Computed values

compound	symmetry	system	theory	remark	result
3R-MoS2	R3m	interstitial H	DD-RSH-CAM	a lower state may be missing; not checked against measurements	highest stable charge 1 e; lowest stable charge -1 e
Si2CN4	Aea2	interstitial Al	r2SCAN with HSE06 band edges	a lower state may be missing; a further charge may be stable	highest stable charge 3 e
2H-WSe2	P63/mmc	chromium interstitial defect	DD-RSH-CAM	a lower state may be missing; a charge may not be stable; this method missed its lab check	highest stable charge 2 e
rhombohedral BaTiO3	-	arsenic interstitial defect	HSE06 hybrid DFT	a lower state may be missing; this method missed its lab check	highest stable charge 5 e; lowest stable charge -1 e
Te-I	-	substitutional iodine	HSE06 hybrid DFT	this method missed its lab check	highest stable charge 1 e; lowest stable charge 0.00 e
zinc-blende GeSi	F-43m	Be on Ge's site	DD-RSH-CAM	a further charge may be stable	highest stable charge 0.00 e; lowest stable charge -2 e
MgAl2O4 spinel	Fd-3m	Co on Mg's site	HSE06 hybrid DFT	a charge may not be stable; a further charge may be stable; this method missed its lab check	highest stable charge 2 e
B4C	Cm	interstitial As	r2SCAN with HSE06 band edges	a lower state may be missing; a charge may not be stable; a further charge may be stable; the guest may have taken a host atom's site	highest stable charge 3 e